DFT results

With r2SCAN ΔSCF on r2SCAN+rVV10 geometries, we obtain for a C atom (in C4H10N; bonded to 2 H, N and C; one of 2 alike) of the adsorbed product of the step Ta(NtBu)(NEt2)3 → Ta(NtBu)(NEt2)2* + NEt2* on bare TiN(100) (coverage 0.86 per nm²) (remark: not checked against measurements; the product may have lower forms) an initial-state part of the C 1s shift (relative to C bonded to 2 H, N and C in gaseous Ta(NtBu)(NEt2)3, a mean over 6 such atoms, after adding the adsorbate-free surface's work function) of -0.11 eV.